Calculated properties

AlIn₃Se₄ (Pm3̄m), constrained to the AlIn₃Te₄ lattice; HSE06; calculated E_g 0.00 eV